First-principles data

Crystal; Space group; Method; Volume [Å³/atom]
Au2ZnSiTe4; I-4; DFT-r2SCAN; 29
AuPd3; I4/mmm; SCAN+rVV10; 15